Calculated properties

Q: What does MS-B86bl give for the (11-20) face of ordered GaP0.5As0.5 (R-3m) (9.8-Å-thick slab)?
A: The E_vac − E_VBM is 4.92 eV.

Task: estimate the HSEsol result for a 2D sheet of InSe2.
Answer: E_vac − E_VBM 6.13 eV

Task: estimate the SCAN+rVV10 result for the (100) surface of LiFeCl4 (I-4) (11.1 Å film).
Answer: E_vac − E_VBM 8.17 eV

Task: estimate the HLE17 result for a sheet of CaI2 (R-3m) (2 layers).
Answer: E_vac − E_VBM 8.21 eV

Task: estimate the DFT-LDA result for the (110) face of PbCO2Cl (C2/m) (8.3-Å-thick slab).
Answer: E_vac − E_VBM 6.93 eV

Q: What does r2SCAN+rVV10 give for the (010) surface of MgCdZnTe3 (Imm2) (11.2 Å film)?
A: The E_vac − E_VBM is 5.62 eV.

Q: What does HSEsol give for the (100) surface of Bi2Se3 (P21/m) (7.2 Å film)?
A: The E_vac − E_VBM is 6.11 eV.

Q: What does r2SCAN+D4 give for the (11-20) face of BaTlAs (P3m1) (9.2-Å-thick slab)?
A: The E_vac − E_VBM is 3.50 eV.

Q: What does DFT (PBEsol) give for the (11-20) face of AcTlSe2 (R-3m) (11.3-Å-thick slab)?
A: The E_vac − E_VBM is 3.94 eV.

Q: What does HSE06 hybrid DFT give for the (11-20) face of PbGeTeO6 (P312) (10.2-Å-thick slab)?
A: The E_vac − E_VBM is 8.04 eV.

Q: What does r2SCAN meta-GGA give for a sheet of AlOCl?
A: The E_vac − E_VBM is 8.49 eV.

Q: What does DFT (PBEsol) give for the (100) face of Ba2HfSe4 (I4/mmm) (5.1-Å-thick slab)?
A: The E_vac − E_VBM is 4.77 eV.

Q: What does r2SCAN meta-GGA give for the (11-20) face of OsTlO3 (R-3) (8.2-Å-thick slab)?
A: The E_vac − E_VBM is 4.46 eV.

Q: What does BLYP give for the (110) surface of LaNiBi (F-43m) (4.7 Å film)?
A: The E_vac − E_VBM is 3.01 eV.

Task: estimate the HSE06 hybrid DFT result for the (010) face of Ag2Au2AsF (Fdd2) (7.1-Å-thick slab).
Answer: E_vac − E_VBM 5.98 eV

Q: What does HISS give for the (010) face of Ta2SnO6 (C2/m) (3.8-Å-thick slab)?
A: The E_vac − E_VBM is 6.64 eV.

Q: What does r2SCAN meta-GGA give for the (11-20) face of ordered Rb0.5K1.5NaAs (P3m1) (13.3-Å-thick slab)?
A: The E_vac − E_VBM is 2.76 eV.

Task: estimate the HSEsol result for the (001) face of KLiO (Cmce) (12.8-Å-thick slab).
Answer: E_vac − E_VBM 4.99 eV

Task: estimate the rMS-RPBEl result for the (100) face of HfTi2SiO8 (Cmm2) (9.6-Å-thick slab).
Answer: E_vac − E_VBM 7.16 eV

Task: estimate the r2SCAN meta-GGA result for the (100) surface of Ti3Pt3Ge2Si (Imm2) (8.3 Å film).
Answer: E_vac − E_VBM 4.35 eV

Task: estimate the vdW-DF3-opt1 result for the (010) face of ordered In0.5Ga0.5S (P2_1/m) (7.3-Å-thick slab).
Answer: E_vac − E_VBM 5.43 eV

Q: What does rVV10 give for a 2D sheet of C3NH5Br (P-1) (layer count 2)?
A: The E_vac − E_VBM is 6.78 eV.

Q: What does DFT (PBEsol) give for the (100) face of CdHgZnS3 (P2_1) (18.1-Å-thick slab)?
A: The E_vac − E_VBM is 5.81 eV.

Q: What does HSE06 hybrid DFT give for the (010) surface of RbTlAu2I4 (I222) (4.3 Å film)?
A: The E_vac − E_VBM is 6.25 eV.